Simulation summary

Formula	Symmetry	Theory	Remark	Result
SbGaO3	Pm-3m, #221	hybrid DFT (HSE06)	-	atomic volume 11 Å³ per atom
AuTmGe	P63mc, #186	hybrid DFT (HSE06)	-	calculated band gap Eg 0.0 eV
ordered LiCd0.5Mg0.5	F-43m, #216	PET-OMAD-S (machine-learned potential)	without LO-TO splitting	top zone-centre optical mode 333 cm-1
CrCsS2	Immm, #71	DFT (PBEsol)	-	formation energy from the elements -0.9 eV/atom